Computed values

compound, space group, functional, result
Cu₃AmTe₃, "R3̄, No. 148", r2SCAN, absolute local spin moment on Am including SOC 6.16 μB; net spin moment with SOC 6.03 μB per formula unit
K₃Ce₂AcSe₆, "C2/m, No. 12", r2SCAN+rVV10, absolute local spin moment on Ce including SOC 1.01 μB
MnCoRuSn, "F4̄3m, No. 216", r2SCAN, absolute local spin moment on Mn including SOC 3.70 μB; absolute local spin moment on Co including SOC 1.44 μB
K3LiAuO4, C2/c, r2SCAN, absolute local spin moment on Au including SOC 0.14 μB; absolute local spin moment on O including SOC 0.15 μB; net spin moment with SOC 0.83 μB per formula unit
TlNpWO6, C2/m, r2SCAN, absolute local spin moment on Np including SOC 1.60 μB; net spin moment with SOC 1.88 μB per formula unit
Ta2FeB2, Immm, r2SCAN, absolute local spin moment on Fe including SOC 1.98 μB; net spin moment with SOC 2.03 μB per formula unit
FeTaNbO₆, "P4₂nm, No. 102", r2SCAN+U, absolute local spin moment on Fe including SOC 3.49 μB
FeSbTe, P21/c, r2SCAN, absolute local spin moment on Fe including SOC 1.52 μB
V₂RhPt, "Cmmm, No. 65", r2SCAN, absolute local spin moment on V including SOC 0.82 μB
CuPtCrO₆, "P3̄1c, No. 163", r2SCAN, absolute local spin moment on Cu including SOC 0.86 μB; absolute local spin moment on Pt including SOC 0.23 μB; absolute local spin moment on Cr including SOC 1.46 μB; absolute local spin moment on O including SOC 0.24 μB; net spin moment with SOC 0.93 μB per formula unit
KYbSiS₄, "P2₁, No. 4", r2SCAN, absolute local spin moment on Yb including SOC 0.65 μB
LaFe₄Sn₆, "I4̄2m, No. 121", r2SCAN, absolute local spin moment on Fe including SOC 2.62 μB; net spin moment with SOC 9.74 μB per formula unit